Calculated properties

| compound | symmetry | case | method | remark | activation energy of diffusion at a fixed vacancy concentration [eV] |
|---|---|---|---|---|---|
| RhSi | Pnma | gold diffusing by the vacancy mechanism, Si-substitutional, in a pair with V_Si, axes chosen so that c > a > b | r²SCAN | this method missed its lab check | 0.25 |
| Pd2Si | P-62m | cobalt diffusing by the vacancy mechanism, replacing palladium, with a palladium-site vacancy as its partner | r²SCAN | this method missed its lab check; a lower path may be missing | 0.98 |
| NiSi | Pnma | calcium diffusing by the vacancy mechanism, Si-substitutional, in a pair with V_Si, axes chosen so that c > a > b | RPBE on r²SCAN geometries | the same calculation in r2SCAN missed its lab check; an upper bound | 0.74 |
| Mo3Si | Pm-3n | potassium diffusing by the vacancy mechanism, replacing molybdenum, with a molybdenum-site vacancy as its partner | r²SCAN | this method missed its lab check | 1.96 |
| Al2Au | Fm-3m | magnesium diffusing by the vacancy mechanism, replacing aluminum, with an aluminum-site vacancy as its partner | r²SCAN | this method missed its lab check | 1.06 |
| AlV2C | P63/mmc | gallium diffusing by the vacancy mechanism, replacing aluminum, with an aluminum-site vacancy as its partner | optB86b-vdW on r²SCAN geometries | the same calculation in r2SCAN missed its lab check | 0.68 |
| AlIr | Pm-3m | tungsten diffusing by the vacancy mechanism, replacing iridium, with an iridium-site vacancy as its partner | PBEsol on r²SCAN geometries | the same calculation in r2SCAN missed its lab check; may not be converged with the cell's size; a structure wasn't relaxed in its final electronic state; an upper bound | 5.10 |
| CoSi2 | Fm-3m | Sc migration by the vacancy mechanism, starting from Sc on Co's site and a vacancy of Co, whose lowest pair has Sc moved to Si's site | optB86b-vdW on r²SCAN geometries | the same calculation in r2SCAN missed its lab check | 0.73 |